Calculations on Ca$_{2}$Au$_{10}$AlGa (P-4m2) with DFT-PBEsol yield a formation energy per atom of -0.46 eV/atom.